## reaction Ti(N(CH3)2)2Cl2* + SiI3* → Ti(N(CH3)2)2Cl* + SiClI3* on Si-terminated C49-TiSi2(021) (axes a < c < b)
rev-vdW-DF2 results
remark: this method puts whole depositions too far uphill; the surface itself rearranges; an adsorbate has partly split
ΔE of reaction with adsorbates at infinite separation: 1.31 eV